Compound & System & Method & Shortest bond from adsorbate C to surface Cu [Å] \\
\hline
CF$_2$ adsorption complex on clean Cu(100) & intact molecule, surface coverage 0.99 nm^-2 & vdW-DF2 & 2.05 \\